| Crystal | Space group | Method | Result |
|---|---|---|---|
| Ca2ZrRh4As3 | P-4m2 | r²SCAN | average QTAIM charge of Ca 1.40 e; average QTAIM charge of Zr 1.53 e; average QTAIM charge of Rh -0.70 e; average QTAIM charge of As -0.52 e |
| Zr<sub>2</sub>CsBr<sub>9</sub> | P2/c, No. 13 | r²SCAN+rVV10 | average QTAIM charge of Cs 0.87 e; average QTAIM charge of Zr 2.24 e; average QTAIM charge of Br -0.60 e |
| Pd<sub>4</sub>ZrHf<sub>2</sub>As<sub>4</sub> | Pm, No. 6 | r²SCAN | average QTAIM charge of Hf 1.72 e; average QTAIM charge of Zr 1.73 e; average QTAIM charge of Pd -0.47 e; average QTAIM charge of As -0.83 e |
| ReBaO<sub>4</sub> | I4<sub>1</sub>/a, No. 88 | r²SCAN | average QTAIM charge of Ba 1.69 e; average QTAIM charge of Re 2.66 e; average QTAIM charge of O -1.09 e |
| FeLaCaSbO<sub>6</sub> | P1, No. 1 | r²SCAN+U | average QTAIM charge of Ca 1.62 e; average QTAIM charge of La 2.17 e; average QTAIM charge of Fe 1.49 e; average QTAIM charge of Sb 3.01 e; average QTAIM charge of O -1.38 e |
| AgCu<sub>4</sub>Pd<sub>4</sub> | P-1, No. 2 | r²SCAN | average QTAIM charge of Pd -0.23 e; average QTAIM charge of Cu 0.21 e; average QTAIM charge of Ag 0.04 e |
| Au<sub>2</sub>GeTe | R-3m, No. 166 | r²SCAN | average QTAIM charge of Au -0.36 e; average QTAIM charge of Ge 0.54 e; average QTAIM charge of Te 0.17 e |
| Ga<sub>5</sub>Ag<sub>6</sub>Ca<sub>3</sub> | Pmmn, No. 59 | r²SCAN | average QTAIM charge of Ca 1.40 e; average QTAIM charge of Ag -0.56 e; average QTAIM charge of Ga -0.17 e |
| Sn<sub>3</sub>RhBa<sub>3</sub> | C2/m, No. 12 | r²SCAN | average QTAIM charge of Ba 1.18 e; average QTAIM charge of Rh -1.06 e; average QTAIM charge of Sn -0.83 e |
| SnAl<sub>2</sub>Ga<sub>2</sub> | I4/mmm, No. 139 | r²SCAN | average QTAIM charge of Ga -1.27 e; average QTAIM charge of Al 1.13 e; average QTAIM charge of Sn 0.27 e |
| LaAs<sub>2</sub>P<sub>3</sub> | P2<sub>1</sub>/m, No. 11 | r²SCAN | average QTAIM charge of La 1.74 e; average QTAIM charge of As -0.43 e; average QTAIM charge of P -0.29 e |
| CaSbO2Br | P21/m | r²SCAN | average QTAIM charge of Ca 1.60 e; average QTAIM charge of Sb 1.91 e; average QTAIM charge of O -1.36 e; average QTAIM charge of Br -0.79 e |
| KIrIn3 | Pm-3m | r²SCAN | average QTAIM charge of K 0.72 e; average QTAIM charge of Ir -1.42 e; average QTAIM charge of In 0.23 e |
| K<sub>2</sub>Mo<sub>2</sub>O<sub>5</sub>(C<sub>2</sub>O<sub>4</sub>)<sub>2</sub>·2H<sub>2</sub>O | P2<sub>1</sub>/c, No. 14 | r²SCAN+U+rVV10 | average QTAIM charge of K 0.90 e; average QTAIM charge of Mo 2.83 e; average QTAIM charge of H 0.65 e; average QTAIM charge of C 1.74 e; average QTAIM charge of O -1.14 e |
| AlVTi<sub>2</sub>C | P4/mmm, No. 123 | r²SCAN | average QTAIM charge of Ti 1.29 e; average QTAIM charge of V 0.77 e; average QTAIM charge of Al -1.04 e; average QTAIM charge of C -2.31 e |
| NbTa<sub>2</sub>B<sub>4</sub> | Immm, No. 71 | r²SCAN | average QTAIM charge of Ta 1.16 e; average QTAIM charge of Nb 1.42 e; average QTAIM charge of B -0.94 e |
| Rb2KVF6 | C2/m | r²SCAN+U | average QTAIM charge of Rb 0.91 e; average QTAIM charge of K 0.89 e; average QTAIM charge of V 2.11 e; average QTAIM charge of F -0.80 e |
| Pd<sub>5</sub>Se | Cmmm, No. 65 | r²SCAN | average QTAIM charge of Pd 0.01 e; average QTAIM charge of Se -0.06 e |
| Bi<sub>3</sub>CeTl<sub>3</sub>Se<sub>8</sub> | R-3m, No. 166 | r²SCAN+rVV10 | average QTAIM charge of Tl 0.57 e; average QTAIM charge of Ce 1.83 e; average QTAIM charge of Bi 1.16 e; average QTAIM charge of Se -0.88 e |
| Al<sub>3</sub>PdIrNiZr<sub>3</sub> | P-6, No. 174 | r²SCAN | average QTAIM charge of Zr 1.61 e; average QTAIM charge of Ni -2.97 e; average QTAIM charge of Ir -3.02 e; average QTAIM charge of Pd -2.20 e; average QTAIM charge of Al 1.12 e |
| BeZnTe<sub>2</sub> | Cm, No. 8 | r²SCAN+rVV10 | average QTAIM charge of Zn 0.58 e; average QTAIM charge of Be 1.55 e; average QTAIM charge of Te -1.07 e |
| ZnGe<sub>13</sub>Si<sub>17</sub>P | Pm, No. 6 | r²SCAN | average QTAIM charge of Zn 0.37 e; average QTAIM charge of Ge -0.19 e; average QTAIM charge of Si 0.18 e; average QTAIM charge of P -1.00 e |
| Tl2SeBr6 | I4/m | r²SCAN+rVV10 | average QTAIM charge of Tl 0.74 e; average QTAIM charge of Se 0.86 e; average QTAIM charge of Br -0.39 e |
| AgMg<sub>3</sub>Ca<sub>2</sub> | P6<sub>3</sub>/mmc, No. 194 | r²SCAN | average QTAIM charge of Ca 1.26 e; average QTAIM charge of Mg 0.16 e; average QTAIM charge of Ag -2.99 e |
| Co<sub>5</sub>Ta | Cmmm, No. 65 | r²SCAN | average QTAIM charge of Ta 1.21 e; average QTAIM charge of Co -0.24 e |
| CeCo2Ge2 | I4/mmm | r²SCAN | average QTAIM charge of Ce 1.53 e; average QTAIM charge of Co -0.27 e; average QTAIM charge of Ge -0.50 e |
| Sr4CoHfO8 | Cmmm | r²SCAN+U | average QTAIM charge of Sr 1.59 e; average QTAIM charge of Co 1.70 e; average QTAIM charge of Hf 2.60 e; average QTAIM charge of O -1.33 e |
| Mg2AuInSe4 | I-42m | r²SCAN+rVV10 | average QTAIM charge of Mg 1.65 e; average QTAIM charge of Au 0.02 e; average QTAIM charge of In 1.15 e; average QTAIM charge of Se -1.12 e |
| Cs2VI2Br4 | I4/mmm | r²SCAN+U+rVV10 | average QTAIM charge of Cs 0.84 e; average QTAIM charge of V 1.68 e; average QTAIM charge of I -0.51 e; average QTAIM charge of Br -0.59 e |
| AlGa<sub>2</sub>La<sub>3</sub>O<sub>9</sub> | P-3m1, No. 164 | r²SCAN | average QTAIM charge of La 2.17 e; average QTAIM charge of Ga 2.03 e; average QTAIM charge of Al 2.60 e; average QTAIM charge of O -1.46 e |
| ReHgTl<sub>2</sub>Cl<sub>8</sub> | P-1, No. 2 | r²SCAN+rVV10 | average QTAIM charge of Tl 0.78 e; average QTAIM charge of Hg 0.88 e; average QTAIM charge of Re 1.82 e; average QTAIM charge of Cl -0.53 e |
| CeCuGa3 | I4mm | r²SCAN | average QTAIM charge of Ce 1.45 e; average QTAIM charge of Cu -0.59 e; average QTAIM charge of Ga -0.29 e |